Computed values

the gas-phase abstraction Ir(Me-amd)(CO)2 + NH2 → Ir(CH3NC(CH3)NCH2)(CO)2 + NH3, Me-amd: N,N'-dimethylacetamidinate | ωB97X-D3(BJ) | partial atomic charge (Hirshfeld) on Ir in product 1 0.03 e | N-H distance (new bond, second product) 1.01 angstrom | Mayer bond order of the new N-H bond in the second product 1.00 | Hirshfeld charge on N in the second product -0.33 e